## the aqueous cleavage of the Ga-P bond of Ga(OH)2(H2O)-PH2 (a cluster model of GaP) by H3PO4, 1 further explicit water, etchant at 1 mol/L, a path on which the metal first binds the new group
ωB97M-V/C-PCM//B3LYP-D4 results
remark: this method missed its lab check; the metal has fewer neighbors than in many solids, so may react far more easily than its film; the metal may hold too few waters; ωB97M-V's barriers on metals are below measured ones
ΔG‡ at 25 °C (maximum rise in G from the reactants or any prior minimum): 59.6 kJ mol⁻¹
log10 of the per-bond transition state theory rate in s⁻¹ at 25 °C in 1 M etchant: 2.3

## the aqueous cleavage of the Ta-N bond of TaO(OH)2-NHTaO(OH)2 (a cluster model of the oxidised surface of a nitride of Ta) by HF, 3 further explicit waters, etchant at 1 mol/L, a path on which the metal first binds the new group
LC-ωPBE-D3(BJ)/SMD//B3LYP-D4 results
remark: this method missed its lab check; the metal has fewer neighbors than in many solids, so may react far more easily than its film; the metal may hold too few waters; ωB97M-V's barriers on metals are below measured ones; forms with a further bridge, which can be much lower, were left out
ΔG‡ at 25 °C (maximum rise in G from the reactants or any prior minimum): 57.8 kJ mol⁻¹
log10 of the per-bond transition state theory rate in s⁻¹ at 25 °C in 1 M etchant: 2.7

## HF2⁻-mediated Mo–O bond scission in the MoO3 model cluster MoO2(OH)-OMoO2OH in water, 6 further explicit waters, etchant at 1 mol/L, an alternative to the lowest path found, a path on which the metal first binds the new group
ωB97M-V/C-PCM//B3LYP-D4 results
remark: this method missed its lab check; the metal has fewer neighbors than in many solids, so may react far more easily than its film; the metal may hold too few waters; ωB97M-V's barriers on metals are below measured ones; forms with a further bridge, which can be much lower, were left out
ΔG‡ at 25 °C (maximum rise in G from the reactants or any prior minimum): 35.9 kJ mol⁻¹

## two-HF cleavage of the Si–C bond of Si(OH)2F–CH2SiH3 in aqueous solution, a cluster model of either SiC or SiCO, 3 further explicit waters, etchant at 1 mol/L, its parts already together, an alternative to the lowest path found, associative path
ωB97M-V/SMD//B3LYP-D4 results
remark: this method missed its lab check
ΔG‡ at 25 °C (maximum rise in G from the reactants or any prior minimum): 153.0 kJ mol⁻¹